Calculated properties

| crystal | symmetry | system | theory | remark | overall ΔE per removed atom [eV] |
|---|---|---|---|---|---|
| fluorinated m-ZrO2(-111) with 18.0 F/nm² | - | reaction Zr* + 4 F* + 2 N2H4(g) → Zr vacancy + ZrF4(N2H4)2(g) at a top Zr atom (originally bonded to 6 F; already out on the surface, 6.4 Å from its lattice site), reconstructed surface, 1.33 nm² cell | ωB97M-V//r2SCAN+rVV10 | not checked against measurements; the surface has many rebuilt forms, and lower ones may exist; the surface is metastable, as it has a lower form | 0.35 |
| AlF3 (bulk) | R-3c | etch reaction AlF3(s) + 3 Hacnac(g) → Al(acnac)3(g) + 3 HF(g) (acnac = 4-iminopent-2-en-2-olate) | RPBE//r2SCAN+rVV10 | only r2SCAN+rVV10 has a lab check's verdict | 2.38 |